DFT results

Ga8Te3S5 (P1) / TASK / calculated width of the largest electronic gap close to EF 1.392 eV / calculated energy of the lowest unoccupied state relative to the highest occupied state 1.392 eV
orthorhombic Sn2AuNiLa (Cmme, no. 67), arsenic dopant on a tin site (AsSn) (5-fold site), 1 out of 12 / HSE06 / substitutional energy -0.22 eV
Cd3ZnSe3Te (Cm), (010) surface, 6.4 Å film / HSE06 / calculated VBM–CBM gap 2.60 eV
Al3Yb, (311)-oriented slab, roughly 8 angstroms thick / MS-PBEl / near-Fermi-level density of states (DOS, window half-width ≈ 0.2 eV) 0.445 states/eV per atom
tetragonal SnHf5Sb2 (I4/mcm, no. 140) / r²SCAN / near-Fermi-level density of states (DOS, window half-width ≈ 0.4 eV) 0.653 states/eV per atom
La6Rh2CoAu (R3), neutral Rh vacancy (next to 1 Au and 6 La), 30-atom cell, from the pure elements / r²SCAN / formation energy 1.71 eV
CdSnBi2 (I-42d) / r²SCAN / near-Fermi-level density of states (DOS, window half-width ≈ 0.4 eV) 0.116 states/eV per atom
L12 Ir3Ti (Pm-3m, no. 221), (311)-oriented surface, slab thickness = 3.5 Å / vdW-DF-C09 (remark: doubtful: it includes the strain energy of another functional's geometry) / surface energy γ 3.81 J m-2
hexagonal NbW2TiSe8 (P-6m2, no. 187), neutral titanium on the tungsten site (TiW), supercell of 36 atoms / r2SCAN+rVV10 / near-Fermi-level density of states (DOS, window half-width ≈ 0.4 eV) 0.446 states/eV per atom
hexagonal SnTe (P63/mmc, no. 194), (10-10)-oriented surface, slab thickness = 11.2 Å / r²SCAN (remark: doubtful: this method may have relaxed the cell to another structure than the given one) / surface energy γ 0.23 J m-2
stannite Cu2ZnSiTe4 (I-42m), Ag substituting for Zn, 1 in 4 / r²SCAN / substitutional energy 0.81 eV
monoclinic Zn3Cd2Mg3O8 (Cm, no. 8) / M05-2X / calculated width of the largest electronic gap close to EF 5.276 eV / calculated energy of the lowest unoccupied state relative to the highest occupied state 5.276 eV
Ta2W2SSe7 (P3m1), neutral W vacancy (next to 6 Se), 48-atom cell, from the pure elements / LDA (remark: doubtful: it includes the strain energy of another functional's geometry) / formation energy 4.80 eV
hexagonal Co3ScB2 (P6/mmm, no. 191), tantalum dopant on a scandium site (TaSc), 1 out of 6 / r²SCAN / unit-cell parameter a 4.844 angstrom / lattice parameter c 2.946 angstrom / avg. dopant–NN distance (20 neighbors) 2.816 angstrom / volume change per atom -0.634 %
tetragonal Nb2TaSr4LiO12 (I4/mmm, no. 139) / r²SCAN (remark: doubtful) / directional harmonic mean hole mass ⟨1/mh*⟩⁻¹ 1.337 m₀
rhombohedral NiSrSi2 (R3m, no. 160), (11-20)-oriented surface, slab thickness = 3.9 Å / r2SCAN+rVV10 / calculated VBM–CBM gap 0.00 eV